First-principles data

| formula | symmetry | method | remark | result |
|---|---|---|---|---|
| Li2Ga3AlIn2 | Immm, no. 71 | DFT (r2SCAN) | - | mass per unit volume 5.329 g/cm3; mean nearest-neighbour distance 2.926 angstrom; average nearest-neighbor distance at the 12-coordinate Li site 2.971 angstrom |
| KIrSe2 | P-3m1 | hybrid DFT (HSE06) | - | mass per unit volume 7.000 g/cm3; mean nearest-neighbour distance 2.710 angstrom; cell length a 3.844 angstrom; c 7.218 angstrom; average nearest-neighbor distance at the 3-coordinate Se site 2.521 angstrom |
| Sn5C4Si | Cm | DFT (r2SCAN) | - | mass per unit volume 6.178 g/cm3; mean nearest-neighbour distance 2.011 angstrom; cell length a 12.00 angstrom; unit-cell edge length b 3.657 angstrom; c 9.124 angstrom; ∠(a, c) of the conventional cell 116.0 deg |
| Y4InTe2S | I4/mmm, no. 139 | DFT (PBEsol) | - | mass per unit volume 5.947 g/cm3; mean nearest-neighbour distance 2.902 angstrom; cell length a 5.978 angstrom; c 11.84 angstrom; average nearest-neighbor distance at the 6-coordinate Y site 2.981 angstrom |
| Ni10SeS7 | P1 | DFT (r2SCAN) | - | mass per unit volume 5.992 g/cm3; mean nearest-neighbour distance 2.168 angstrom; cell length a 4.135 angstrom; unit-cell edge length b 6.011 angstrom; c 10.21 angstrom; average nearest-neighbor distance at the 6-coordinate Ni site 2.346 angstrom |
| MgPtF6 | P-31c, no. 163 | DFT (r2SCAN) | - | mass per unit volume 5.765 g/cm3; mean nearest-neighbour distance 1.949 angstrom; cell length a 4.898 angstrom; c 9.242 angstrom; average nearest-neighbor distance at the 6-coordinate Mg site 1.992 angstrom |
| Rb2Ag2HfSe4 | C222 | DFT (r2SCAN) | - | mass per unit volume 5.360 g/cm3; mean nearest-neighbour distance 2.801 angstrom; cell length a 6.255 angstrom; unit-cell edge length b 14.01 angstrom; c 6.229 angstrom; average nearest-neighbor distance at the 3-coordinate Se site 2.631 angstrom |
| carbon diselenide (CSe2) | Pbcn, no. 60 | r2SCAN+D3(BJ) | - | mass per unit volume 3.168 g/cm3; mean nearest-neighbour distance 1.691 angstrom; cell length a 6.106 angstrom; unit-cell edge length b 7.996 angstrom; c 7.299 angstrom; avg. 1NN shell distance (Se site) 1.691 angstrom |
| ordered Sn0.75Si0.25 | Imm2, no. 44 | DFT (PBEsol) | - | mass per unit volume 5.235 g/cm3; mean nearest-neighbour distance 2.617 angstrom; cell length a 4.416 angstrom; unit-cell edge length b 14.45 angstrom; c 7.637 angstrom; average nearest-neighbor distance at the 4-coordinate Sn site 2.749 angstrom |
| MgPb2ZnTe4 | R3m, no. 160 | DFT (PBEsol) | - | mass per unit volume 5.709 g/cm3; mean nearest-neighbour distance 2.840 angstrom; cell length a 4.460 angstrom; c 102.8 angstrom; average nearest-neighbor distance at the 4-coordinate Pb site 3.116 angstrom |
| Pd2SbTe3 | P-3m1 | DFT (r2SCAN) | - | mass per unit volume 8.060 g/cm3; mean nearest-neighbour distance 2.699 angstrom; cell length a 8.152 angstrom; c 5.136 angstrom; average nearest-neighbor distance at the 3-coordinate Sb site 2.764 angstrom |
| AgIn6Sb | P4/mmm | DFT (r2SCAN) | - | mass per unit volume 7.532 g/cm3; mean nearest-neighbour distance 3.216 angstrom; cell length a 4.788 angstrom; c 8.832 angstrom; average nearest-neighbor distance at the 12-coordinate Sb site 3.358 angstrom |
| CrRh | R-3m, no. 166 | DFT (r2SCAN) | not the ground state; doubtful | mass per unit volume 10.17 g/cm3; mean nearest-neighbour distance 2.613 angstrom; cell length a 2.618 angstrom; c 12.79 angstrom; minimum distance from Rh to any other atom 2.613 angstrom |
| Cu2AuAl | P4/mmm, no. 123 | DFT (r2SCAN) | - | mass per unit volume 10.65 g/cm3; mean nearest-neighbour distance 2.589 angstrom; cell length a 3.127 angstrom; c 5.599 angstrom; average nearest-neighbor distance at the 13-coordinate Cu site 2.764 angstrom |
| ZrPdPtTl | F-43m | DFT (r2SCAN) | - | mass per unit volume 13.51 g/cm3; mean nearest-neighbour distance 2.878 angstrom; cell length a 6.647 angstrom; average nearest-neighbor distance at the 8-coordinate Pt site 2.878 angstrom |
| Hg2Mn2STe3 | Pmmm, no. 47 | DFT (r2SCAN) | - | mass per unit volume 7.587 g/cm3; mean nearest-neighbour distance 2.827 angstrom; cell length a 4.066 angstrom; unit-cell edge length b 5.999 angstrom; c 8.308 angstrom; average nearest-neighbor distance at the 6-coordinate Mn site 2.946 angstrom |